Computed values

CsPbBr3 [R-3c], -1.5% biaxial strain in the (0001) plane; LDA; calculated smallest direct gap: 1.497 eV
B1 ZnO; TASK; calculated smallest direct gap: 3.887 eV; vs experiment: ZnO (wurtzite, P63mc): band gap = 3.2 eV